Computed values

r²SCAN+SOC predicts that Ge-site Ga (site 3 of 3) in Ge<sub>3</sub>Si (Pmma, no. 51) (1 in 24) (remark: doubtful: it includes the strain energy of another functional's geometry) has a ΔE<sub>sub</sub> of 0.3 eV. r²SCAN+rVV10 predicts that Ni<sub>2</sub>Cu<sub>2</sub>PtNb (Imm2, no. 44) has a DOS within ~0.4 eV of E<sub>F</sub> of 0.578 states/eV per atom. DFT (r2SCAN) predicts that a (001) film of LaAu (about 9 Å thick, with Ag for the outermost Au) has an E<sub>vac</sub> − E<sub>F</sub> of 2.8 eV. hybrid DFT (HSE06) predicts that TiSiC<sub>2</sub> (P3m1, no. 156) has a theoretical E<sub>gap</sub> of 1.7 eV. DFT (PBEsol) predicts that O substituting for C (next to 6 V) in VTaCSi (P-3m1) (1 in 8) has a ΔE<sub>sub</sub> of -1.8 eV. hybrid DFT (HSE06) gives the (010) face of Ga<sub>2</sub>HgSe<sub>2</sub> (C2/m, no. 12) (3.7 Å film) a valence band maximum below the vacuum level of 5.3 eV. DFT (r2SCAN) predicts that RhPdSrGe<sub>2</sub> (I-4m2, no. 119) has a DOS within ~0.4 eV of E<sub>F</sub> of 0.576 states/eV per atom. DFT (r2SCAN) predicts that Ti<sub>2</sub>Hf<sub>2</sub>C<sub>3</sub>N (R-3m, no. 166) has an atomic volume of 11 A^3/atom.